According to DFT (PBEsol), orthorhombic Hf-Zr-In compound Hf2ZrIn3 (Cmmm) has a density of states within about 0.2 eV of the Fermi energy of 0.651 states/eV per atom, a modulus of rigidity (Hill average) of 56.56 GPa, an E_Hill of 144.2 GPa, a Poisson's ratio ν_H in the Hill approximation of 0.275, a longitudinal sound speed in the polycrystalline material of 4.174 km s⁻¹ and a transverse wave speed c_T in a polycrystalline solid of 2.325 km s⁻¹.

According to r2SCAN meta-GGA, rhombohedral Au-Cu compound Au6Cu7 (R-3m) has an average volume per atom of 14.3 A^3/atom.

According to DFT-LDA, a neutral Ca vacancy in Ca2La3Sn3 (P63/mcm) (32-atom cell, from the pure elements) (remark: doubtful: it includes the strain energy of another functional's geometry) has a ΔE_f of 1.85 eV.

According to TASK, a substitutional Mn impurity at the In site (Mn_In) (site 1 of 2) in orthorhombic InSb (indium antimonide) (Cmcm) (16.7% Mn) has a density of states within about 0.4 eV of the Fermi energy of 0.310 states/eV per atom, a degree of spin polarisation around E_F of 6.13 %, a net spin magnetic moment per cell of 4.852 μ_B and a highest spin moment of any atom of 4.554 μ_B.

According to mBJ, a neutral Yb monovacancy (V_Yb) in rhombohedral YbBO3 (ytterbium borate) (R-3c) (40-atom cell) (remark: 4f moments left out) has a net spin magnetic moment per cell of 3 μ_B and a highest spin moment of any atom of 0.413 μ_B.

At the r2SCAN meta-GGA level, the (100) surface of monoclinic calcium hafnium oxide (Ca2Hf3O8) (C2/m) (10.5 Å film) shows an E_surf of 0.85 J m-2.

At the AM05 level, a neutral In-on-Pb antisite defect (In_Pb) (site 2 of 2) in rhombohedral lithium indium lead oxide (LiInPb2O6) (R3) (30-atom cell) shows a net spin magnetic moment per cell of 0.999 μ_B and a highest spin moment of any atom of 0.115 μ_B.

At the PET-MAD-S 1.6+D3(BJ) (machine-learned potential) level, monoclinic Hg2 In3 P3 S3 Zn1 (Cm) shows an average volume per atom of 24.4 A^3/atom.

At the r2SCAN+SOC level, the (11-20) surface of IrRhZn4Si2 (P-6m2) (6.0 Å film) (remark: doubtful: the cell's symmetry or starting geometry may have kept it from a lower structure) shows an electron work function of 4.79 eV.

At the DFT (PBEsol) level, orthorhombic S1 Se1 Zr1 (Pnma) shows an average volume per atom of 18.5 A^3/atom.

At the r2SCAN meta-GGA level, Hf substituting for V in VCo3 (Pm-3m) (1 in 8) (remark: doubtful) shows a substitutional energy of 0.12 eV.

According to r2SCAN meta-GGA, a (100) surface slab of Ti2C (dititanium carbide) (about 10 Å thick, with Cr for the outermost Ti) has a net spin moment of 0.46 μB per atom.

According to PET-OMAD-S (machine-learned potential), the (100) surface of tetragonal strontium platinum zinc germanide (SrPt2ZnGe) (I-4m2) (10.8 Å film) has an E_surf of 1.00 J m-2.

According to BEEF-vdW, Se substituting for Te in Co2PtTe4 (I41/amd) (1 in 16) has a density of states within about 0.4 eV of the Fermi energy of 0.455 states/eV per atom.

At the HSE06 hybrid DFT level, orthorhombic H1 N1 Sr1 (Cmcm) shows a computed lowest direct bandgap of 2.361 eV and an orientationally averaged effective hole mass (harmonic average) of 0.600 m_0.

According to HISS, the (11-20) surface of ZnTe (P6422) (9.2 Å film) has a computed lowest direct bandgap of 1.601 eV. As measured, bulk ZnTe (F-43m) has a band gap of 2.26 eV (298 K).

According to HSE06 hybrid DFT, In substituting for Si in Be2SnSiP4 (I-4) (1 in 5) has a substitutional energy of 1.46 eV.

At the MACE-MPA-0 (machine-learned potential) level, hexagonal Pd-Ag compound Pd3Ag (P63/mmc) shows a formation energy from the elements of 0.00 eV atom⁻¹.

According to BEEF-vdW, hexagonal Mg-Ru-Pt-Sn compound Mg3Ru2PtSn3 (10-10) (P-62m) (6.5 Å film) has an electron work function of 4.47 eV.

According to r2SCAN+SOC, orthorhombic Nb-Pt compound NbPt2 (110) (Immm) (9.1 Å film) (remark: doubtful: it includes the strain energy of another functional's geometry) has an E_surf of 1.99 J m-2.

At the EAM (force field) level, tetragonal Ag-Cu compound Ag3Cu (P4/nmm) (remark: without LO-TO splitting) shows an ω_max(Γ) of 222 cm-1.

According to HSE06 hybrid DFT, monoclinic zinc mercury selenide (ZnHg2Se3) (Cm) has an average volume per atom of 27.1 A^3/atom.

At the r2SCAN meta-GGA level, trigonal Pd-Ag compound Pd2Ag7 (10-10) (P-31m) (4.3 Å film) shows a mean nearest-neighbour (NN) spacing of 2.772 Å, a slab thickness d between the centres of the outermost atoms of 2.824 Å and a separation of the closest pair of atoms of 2.618 Å.

According to r2SCAN meta-GGA, orthorhombic Ge1 Hf1 O8 Ti2 (Cmmm) has a 50th-percentile optical transition energy of 7.012 eV.

According to MS-PBEl, a neutral interstitial H atom (H_i) in cubic iridium palladium silicide (IrPdSi) (F-43m) (48-atom cell) has a density of states within about 0.4 eV of the Fermi energy of 0.324 states/eV per atom.

According to r2SCAN+rVV10, orthorhombic CsO4I (001) (21.6 Å film) has a computed electronic band gap of 3.34 eV.

At the DFT (PBEsol) level, the (001) surface of orthorhombic zirconium cobalt silicide (Zr3CoSi2) (Pnma) (10.3 Å film) shows an E_surf of 1.97 J m-2.

At the optB88-vdW level, tetragonal Sc-Ru-Ir compound Sc3Ru2Ir (P4/mmm) shows a density of states within about 0.4 eV of the Fermi energy of 0.668 states/eV per atom.

According to DFT (PBEsol), a substitutional Zr impurity at the Hf site (Zr_Hf) (site 1 of 2) in hexagonal As1 C2 Hf4 Sb1 (P-6m2) (1 in 16) has a substitutional energy of -0.07 eV.

According to TM, a neutral O monovacancy (V_O) (next to 1 Ir) in orthorhombic scandium iridium indium oxide (Sc2IrInO8) (Cmmm) (24-atom cell) has a density of states within about 0.4 eV of the Fermi energy of 0.473 states/eV per atom.

According to HSE06 hybrid DFT, MgHf3N (Cmcm) has a computed electronic band gap of 0.00 eV.

At the r2SCAN meta-GGA level, a substitutional Ga impurity at the Au site (Ga_Au) (next to 6 Au, 6 La and 2 Sr) in monoclinic Sr-La-Au compound SrLa5Au6 (C2/m) (1 in 18) shows a density of states within about 0.4 eV of the Fermi energy of 0.728 states/eV per atom.